First-principles data

According to r2SCAN+rVV10, a Si dangling bond (backed by three Si, a centre of the Pb family) near the interface of SiO₂ on fully strained Si₀.₇₅Ge₀.₂₅(110) (a∥ = a_Si) (0.9 Å into the Si0.75Ge0.25 from interface 1, total charge 0, reaction: Si• + NH3 → Si-NH2 + H) (remark: one path at one site in one model; the bonds that change differ from those named; the released atom ends up bonded, not free; not checked against measurements) has an ETS − E(DB⁰) − E(NH₃, gas) of 0.50 eV.